Computed values

[HSE] Ta₄In [C2/m], (100) surface plane, 6.8 Å slab (remark: doubtful: it includes the strain energy of another functional's geometry): surface formation energy = 3.72 J m-2
[DFT-LDA] Li₂MgZnN₂ [R3m], neutral Mg vacancy defect, 24 atoms per supercell, pure elements as reference (remark: doubtful: it includes the strain energy of another functional's geometry): ΔE_f = 4.46 eV
[mBEEF] 2H-Au, (112̄0) surface plane, 8.6 Å slab (remark: doubtful: it includes the strain energy of another functional's geometry): surface formation energy = 0.74 J m-2 [measured: Au (Fm-3m): mean surface energy 1.4 J/m² (solid-vapor)]
[DD-PBE0] ordered inverse spinel Mg₂TiO₄, substitutional As impurity at the Mg site (6-fold site), 1 of 8 replaced: calculated largest gap near E_F = 3.149 eV, calculated energy of the lowest unoccupied state relative to the highest occupied state = 3.149 eV, M_tot per cell = 1 μB, maximum atom-resolved spin moment = 0.736 μB